Calculated properties

crystal, symmetry, system, theory, remark, result
Co(0001) (clean surface), -, "surface Co atom (bonded to 9 Co, and to N of the adsorbate; 0.3 Å above the adsorbate-free surface's top heavy atom) beside intact adsorbed NEt3, surface coverage 1.19 nm⁻²", PBEsol ΔSCF on r2SCAN+rVV10 geometries, "its lab check passed, but had no case like this; about the mean of a spin-split line", core-level Co 2p3/2 binding-energy shift (relative to the substrate's own line) -0.20 eV
amorphous ternary oxide containing indium and gallium in a mole ratio of 1 to 5, -, "O atom (bonded to 1 In and 2 Ga; 3.43 Å from the defect) at interstitial H (charge +1; as a hydroxyl; nearest metals Ga at 2.3 Å, Ga at 2.5 Å, Ga at 2.5 Å, Ga at 2.7 Å and Ga at 3.2 Å)", r2SCAN meta-GGA, such values missed their lab check; a learned potential made the glass, quadrupole coupling C_Q of ¹⁷O 5.80 MHz; field-gradient asymmetry η 0.46
elemental ruthenium, #194, "interstitial-interstitial N–O complex, 96-site supercell, N–O distance 4.14 Å, no shared host neighbors, N coordinated by 6 Ru and O by 4 Ru", r2SCAN meta-GGA, not checked against measurements, binding energy (positive if they attract) 0.017 eV
bare GaN(10-10) surface, -, "ordered monolayer of the carboxylic acid C12H22O2 (R-COOH → RCOO* + H*, R = undec-10-enyl, H* on a surface anion)", rev-vdW-DF2, "not checked against measurements; a small difference, which magnifies errors", "reaction energy per added molecule (on going from 2.43 to 3.04 per nm², negative if favourable) -4.5 eV; reaction energy per added molecule (on going from 3.04 to 4.06 per nm², negative if favourable) -2.8 eV"
H interstitial defect in the vicinity of the nitrided SiO2/4H-SiC{0001} polar-face interface, -, "0.3 Å into the amorphous SiO2 from interface 2, the C face, (000-1), of 4H-SiC against nitrided SiO2, bonded to 1 N at charge +1, bonded to 1 C at charge -1, Fermi level at the VBM of 4H-SiC, against H2 molecules", r2SCAN meta-GGA, one site in one model; not checked against measurements, formation energy (charge +1) -1.06 eV
Se vacancy plus one H atom near the interface of amorphous Al2O3 on monolayer WSe2, -, "located in the single layer of WSe2, 1.6 Å off interface #1", r2SCAN+rVV10, one site in one model; includes a wider rearrangement of the stack; not checked against measurements, binding energy (positive if bound) relative to a free H atom (charge -1 before and after) 2.74 eV; binding energy (positive if bound) relative to a free H atom (charge -2 before and after) 2.60 eV; binding energy (positive if bound) relative to a free H atom (Fermi level at the CBM of monolayer WSe2) 2.74 eV
baddeleyite-type hafnium dioxide, -, "substitutional Zr on the Hf site paired with substitutional Y on the Hf site, charge +1, spin 1, about C1 symmetry, nucleus: O with 2 Hf at 2.10 to 2.12 Å, 1 Y at 2.25 Å and 1 O at 2.27 Å, 2.65 Å from the atom with the most spin", r2SCAN on HSE06 geometries, in a test radical the isotropic part was over 25% off the all-electron value, isotropic ¹⁷O hyperfine coupling a -40.7 MHz; axial ¹⁷O hyperfine coupling b (A∥ = a + 2b) -35.9 MHz
Si on Ga's site in free-standing monolayer GaTe, -, -, r2SCAN+rVV10, -, most stable charge with Fermi level in mid gap 1 e